Calculated properties

| Compound | Symmetry | Case | Functional | Result | observed |
|---|---|---|---|---|---|
| Gd$_{3}$S$_{2}$F$_{4}$ | No. 139 | +1.5% uniaxial strain along [001] | DFT (PBEsol) | lattice constant a 3.854 Å; lattice constant c 19.63 Å; density 6.968 g/cm³; mean distance to the nearest neighbour 2.517 Å; shortest distance from Gd to its first shell of neighbours 2.338 Å; longest distance from Gd to its first shell of neighbours 2.795 Å | - |
| Cu$_{8}$CoTi$_{7}$ | No. 25 | +1.5% uniaxial strain along [001] | r2SCAN meta-GGA | lattice constant a 3.079 Å; lattice constant b 12.13 Å; lattice constant c 5.908 Å; density 6.792 g/cm³; mean distance to the nearest neighbour 2.527 Å; shortest distance from Co to its first shell of neighbours 2.437 Å | - |
| Sc5In4Ge | P4/mmm | -3% biaxial strain in the (110) plane | r2SCAN meta-GGA | lattice constant a 3.200 Å; lattice constant c 20.39 Å; density 6.028 g/cm³; mean distance to the nearest neighbour 2.973 Å; shortest distance from Ge to its first shell of neighbours 2.823 Å; longest distance from Ge to its first shell of neighbours 3.200 Å | - |
| CoRuSi$_{4}$ | No. 166 | at 5 GPa | r2SCAN meta-GGA | lattice constant a 3.742 Å; lattice constant c 39.53 Å; density 5.659 g/cm³; mean distance to the nearest neighbour 2.312 Å; shortest distance from Si to its first shell of neighbours 2.226 Å; longest distance from Si to its first shell of neighbours 2.652 Å | - |
| Ga2Al5Sb7 | R3m | +1% biaxial strain in the (0001) plane | r2SCAN meta-GGA | lattice constant a 4.409 Å; lattice constant c 74.38 Å; density 4.483 g/cm³; mean distance to the nearest neighbour 2.673 Å; shortest distance from Ga to its first shell of neighbours 2.657 Å; longest distance from Ga to its first shell of neighbours 2.687 Å | - |
| Nb$_{2}$MnS$_{4}$Se$_{2}$ | No. 156 | spins ferromagnetic | rVV10 | lattice constant a 3.384 Å; lattice constant c 18.81 Å; density 4.692 g/cm³; mean distance to the nearest neighbour 2.499 Å | - |
| N | No. 63 | at 1.5 GPa | HSE06+D3 | lattice constant a 4.417 Å; lattice constant b 5.727 Å; lattice constant c 5.480 Å; density 1.342 g/cm³; mean distance to the nearest neighbour 1.102 Å; shortest distance from N to its first shell of neighbours 1.102 Å | N (solid) at ambient pressure: density 1.03 g/cm³ (solidified gas) |
| C5H5FIN | P21/m | at 3 GPa | HSE06+D3 | lattice constant a 6.523 Å; lattice constant b 5.765 Å; lattice constant c 8.001 Å; density 2.533 g/cm³; mean distance to the nearest neighbour 1.205 Å; shortest distance from C to its first shell of neighbours 1.076 Å | - |